Calculated properties

r²SCAN+rVV10 predicts that ScKS2 (space group R-3m, rhombohedral) has a net magnetic moment μ of 0.00 μ_B/atom.

r²SCANh gives Rh2CdO4 (space group Fd-3m, cubic) a net magnetic moment μ of 0.00 μ_B/atom.

r²SCAN+rVV10 predicts that CdSeO3 (space group Pnma, orthorhombic) has a net magnetic moment μ of 0.00 μ_B/atom.

r2SCAN meta-GGA gives Ba5Sb2O2 (space group P4/mmm, tetragonal) a net magnetic moment μ of 0.00 μ_B/atom.

r²SCAN+rVV10 predicts that Li2SiSe3 (space group Cc, monoclinic) has a net magnetic moment μ of 0.00 μ_B/atom.

r2SCAN meta-GGA gives Fe2MoB4 (space group Immm, orthorhombic) a net magnetic moment μ of 0.00 μ_B/atom.

r²SCAN+rVV10 gives NbAgK2S4 (space group Fddd, orthorhombic) a net magnetic moment μ of 0.00 μ_B/atom.

r²SCAN+rVV10 predicts that MoP2 (space group Cmc21) has a net magnetic moment μ of 0.00 μ_B/atom.

HSE06 hybrid DFT predicts that AlNbO4 (space group Cmmm) has a net magnetic moment μ of 0.00 μ_B/atom.

HSE06 hybrid DFT gives Sr3Ga3NbSi2O14 (space group P321) a net magnetic moment μ of 0.00 μ_B/atom.

r2SCAN meta-GGA predicts that Cu3LuS3 (space group R-3, rhombohedral) has a net magnetic moment μ of 0.00 μ_B/atom.

r²SCAN+rVV10 gives CuCeRbSe3 (space group Cmcm, orthorhombic) a net magnetic moment μ of 0.00 μ_B/atom.